DFT results

crystal  space group  system  functional  result
CaGa2Bi2  P63/mmc  -  HSE06 hybrid DFT  elastic constant C33 67.36 GPa; elastic constant C44 24.76 GPa; Poisson's ratio (Hill average) 0.241; longitudinal speed of sound in a polycrystal 3.368 km/s; transverse speed of sound in a polycrystal 1.966 km/s; elastic Debye temperature 208.4 K
V3CrC4  P4/mmm  -  r2SCAN meta-GGA  elastic constant C33 655.4 GPa; elastic constant C44 194.0 GPa; Poisson's ratio (Hill average) 0.230; longitudinal speed of sound in a polycrystal 10.10 km/s; transverse speed of sound in a polycrystal 5.980 km/s; elastic Debye temperature 956.9 K
CSe2  P42/mnm  -  optB86b-vdW  elastic constant C33 8.53 GPa; elastic constant C44 3.14 GPa; Poisson's ratio (Hill average) 0.350
IrPt5Cu4  #123  -  GGA-PBEsol  elastic constant C33 272.6 GPa; elastic constant C44 106.5 GPa; Poisson's ratio (Hill average) 0.348; longitudinal speed of sound in a polycrystal 4.493 km/s; transverse speed of sound in a polycrystal 2.169 km/s; elastic Debye temperature 304.6 K
Tl2NiCl5  I4mm  -  GGA-PBEsol  elastic constant C33 22.66 GPa; elastic constant C44 1.11 GPa; largest spin moment on one atom 0.642 μB; Poisson's ratio (Hill average) 0.419
Ba2CoCuN  #123  -  HSE06 hybrid DFT  elastic constant C33 242.8 GPa; elastic constant C44 17.76 GPa; Poisson's ratio (Hill average) 0.285; longitudinal speed of sound in a polycrystal 4.085 km/s; transverse speed of sound in a polycrystal 2.241 km/s; elastic Debye temperature 262.2 K
ordered Si0.5Ge0.5O2  #164  -  rVV10  elastic constant C33 44.35 GPa; elastic constant C44 7.34 GPa; Poisson's ratio (Hill average) 0.264
Hf3Sc3Ru4Ir2  #123  -  GGA-PBEsol  elastic constant C33 347.4 GPa; elastic constant C44 83.37 GPa; Poisson's ratio (Hill average) 0.300; longitudinal speed of sound in a polycrystal 5.050 km/s; transverse speed of sound in a polycrystal 2.698 km/s; elastic Debye temperature 353.7 K
LiNa2AgO2  I4/mmm  -  GGA-PBEsol  elastic constant C33 254.7 GPa; elastic constant C44 16.20 GPa; Poisson's ratio (Hill average) 0.254; longitudinal speed of sound in a polycrystal 4.974 km/s; transverse speed of sound in a polycrystal 2.856 km/s; elastic Debye temperature 385.7 K
CsHgScCl6  #149  -  HSE06 hybrid DFT  elastic constant C33 15.14 GPa; elastic constant C44 5.13 GPa; Poisson's ratio (Hill average) 0.368; longitudinal speed of sound in a polycrystal 2.563 km/s; transverse speed of sound in a polycrystal 1.172 km/s; elastic Debye temperature 120.7 K
Na2Li2CaBi2  #166  -  GGA-PBEsol  elastic constant C33 42.15 GPa; elastic constant C44 16.92 GPa; Poisson's ratio (Hill average) 0.208; longitudinal speed of sound in a polycrystal 3.293 km/s; transverse speed of sound in a polycrystal 1.999 km/s; elastic Debye temperature 221.8 K
Hf4Ru3Zn  #123  at the lattice parameters of Hf4Fe3Zn  GGA-PBEsol  elastic constant C33 347.6 GPa; elastic constant C44 109.8 GPa; Poisson's ratio (Hill average) 0.307; longitudinal speed of sound in a polycrystal 5.245 km/s; transverse speed of sound in a polycrystal 2.766 km/s; elastic Debye temperature 369.3 K
HfFePtSi2  I-4m2  -  r2SCAN meta-GGA  elastic constant C33 385.1 GPa; elastic constant C44 94.41 GPa; Poisson's ratio (Hill average) 0.288; longitudinal speed of sound in a polycrystal 5.578 km/s; transverse speed of sound in a polycrystal 3.041 km/s; elastic Debye temperature 414.3 K
InGa3Al3As7  #160  -  r2SCAN meta-GGA  elastic constant C33 147.5 GPa; elastic constant C44 37.58 GPa; Poisson's ratio (Hill average) 0.249; Vickers hardness (empirical estimate) 6.457 GPa; longitudinal speed of sound in a polycrystal 5.235 km/s; transverse speed of sound in a polycrystal 3.025 km/s
Ba2AuO2I  #166  -  DFT-LDA  elastic constant C33 72.14 GPa; elastic constant C44 14.57 GPa; Poisson's ratio (Hill average) 0.367; longitudinal speed of sound in a polycrystal 3.321 km/s; transverse speed of sound in a polycrystal 1.523 km/s; elastic Debye temperature 170.2 K
Hf4MoIr3  I4/mmm  -  GGA-PBEsol  elastic constant C33 367.6 GPa; elastic constant C44 84.66 GPa; Poisson's ratio (Hill average) 0.316; longitudinal speed of sound in a polycrystal 4.476 km/s; transverse speed of sound in a polycrystal 2.321 km/s; elastic Debye temperature 300.3 K
CsNa2BiSe4  #121  -  GGA-PBEsol  elastic constant C33 18.95 GPa; elastic constant C44 5.05 GPa; Poisson's ratio (Hill average) 0.338; longitudinal speed of sound in a polycrystal 2.441 km/s; transverse speed of sound in a polycrystal 1.206 km/s; elastic Debye temperature 124.9 K
Hf3RhFe2Al3  #189  -  r2SCAN meta-GGA  elastic constant C33 184.2 GPa; elastic constant C44 96.94 GPa; Poisson's ratio (Hill average) 0.336; longitudinal speed of sound in a polycrystal 4.981 km/s; transverse speed of sound in a polycrystal 2.476 km/s; elastic Debye temperature 330.0 K
CuInSTe  #160  -  r2SCAN meta-GGA  elastic constant C33 98.76 GPa; elastic constant C44 19.00 GPa; Poisson's ratio (Hill average) 0.363; longitudinal speed of sound in a polycrystal 3.875 km/s; transverse speed of sound in a polycrystal 1.799 km/s; elastic Debye temperature 203.8 K
MgTi3Ru4  R-3m  -  GGA-PBEsol  elastic constant C33 308.8 GPa; elastic constant C44 99.26 GPa; Poisson's ratio (Hill average) 0.308; longitudinal speed of sound in a polycrystal 6.255 km/s; transverse speed of sound in a polycrystal 3.294 km/s; elastic Debye temperature 453.1 K
ScRuC2  #129  -  GGA-PBEsol  elastic constant C33 381.4 GPa; elastic constant C44 36.96 GPa; Poisson's ratio (Hill average) 0.374; longitudinal speed of sound in a polycrystal 6.824 km/s; transverse speed of sound in a polycrystal 3.065 km/s; elastic Debye temperature 456.1 K
Nb4Cu3  #191  -  GGA-PBEsol  elastic constant C33 376.3 GPa; elastic constant C44 71.22 GPa; Poisson's ratio (Hill average) 0.324; longitudinal speed of sound in a polycrystal 5.662 km/s; transverse speed of sound in a polycrystal 2.889 km/s; elastic Debye temperature 391.9 K
Ca2PbI6  #162  -  rev-vdW-DF2  elastic constant C33 18.25 GPa; elastic constant C44 5.77 GPa; Poisson's ratio (Hill average) 0.274
Cd4Ag4Bi3Sb  #107  at the lattice parameters of Mg4Ag4Bi3Sb  r2SCAN meta-GGA  elastic constant C33 98.93 GPa; elastic constant C44 7.00 GPa; Poisson's ratio (Hill average) 0.430; longitudinal speed of sound in a polycrystal 2.973 km/s; transverse speed of sound in a polycrystal 1.045 km/s; elastic Debye temperature 123.8 K